DFT results

Be<sub>4</sub>GeTe<sub>5</sub> (No. 186) / r2SCAN+rVV10 / E<sub>form</sub>: -0.34 eV per atom
Ti<sub>6</sub>Os<sub>5</sub>Zn (No. 123) / DFT-r2SCAN / bulk resistivity at room temperature: 12.9 uOhm cm
Mn<sub>5</sub>Fe<sub>2</sub>H<sub>13</sub> (No. 2) / DFT-r2SCAN / atomic volume: 7.4 A^3/atom
marcasite-type OsTe<sub>2</sub> / DFT-HSE06 / calculated direct band gap: 1.58 eV
KIn4(PF6)4I (I4), gap: G0W0 / the Bethe-Salpeter equation (on r2SCAN's bands) / S<sub>1</sub> exciton binding energy (BSE): 1.484 eV / energy separation from S<sub>1</sub> to the first bright excitonic state: 0.000 meV / E(first non-dark singlet) − E(S<sub>1</sub>): 0.000 meV / first bright exciton's total oscillator strength: 1.10 per nm³ / lowest bright exciton oscillator strength for optimally polarised light: 3.3 per nm³ / E(S<sub>1</sub>) − E(T<sub>1</sub>): 1066.1 meV
Pb4TiGe3O12 (R3m) / DFT-r2SCAN / E<sub>form</sub>: -1.38 eV per atom
Pt<sub>2</sub>S<sub>3</sub> (No. 166) / r2SCAN+rVV10 / magnetic moment per atom: 0.00 Bohr magnetons per atom
CdBi<sub>2</sub> (No. 58) / Meep, on r2SCAN+rVV10 / WGP ER (λ = 248 nm): 19.7 dB / wire-grid polarizer transmittance at 248 nm: 49 %
Cs4BaSr3As4O12 (P3) / DFT-r2SCAN / clamped-ion permittivity ε<sub>∞</sub> computed with the r2SCAN functional: 3.15
ZnAl4P4S (P3m1) / DFT-HSE06 / magnetic moment per atom: 0.00 Bohr magnetons per atom
Ta<sub>6</sub>O (No. 2), (111) surface / DFT-r2SCAN / surface energy per unit area: 2.50 J/m^2
Be<sub>6</sub>GeO<sub>8</sub> (No. 111), temperature: 300, mass of: Be, mass: 24.3 / Boltzmann equation in r2SCAN, with Be's mass set to 24.3 / orientation-averaged phonon thermal conductivity at room temperature from the Boltzmann transport equation using r²SCAN and a modified mass for one element: 49.06 W/m·K / r2SCAN Boltzmann-transport lattice thermal conductivity κ<sub>l</sub> along the best-conducting direction at room temperature after mass substitution on one element: 50.98 W/m·K / lowest directional κ<sub>L</sub> at room temperature (r2SCAN, phonon BTE, mass of one element altered): 45.23 W/m·K / r2SCAN-BTE phonon thermal conductivity anisotropy factor (highest/lowest direction) at room temperature after changing the atomic mass of one element: 1.13 / mean phonon thermal conductivity of the isotopically pure crystal at room temperature from the Boltzmann transport equation in r2SCAN, with the mass of one element altered: 50.81 W/m·K / mean relative phonon linewidth at room temperature (BTE, r2SCAN, one element's mass changed): 0.39 %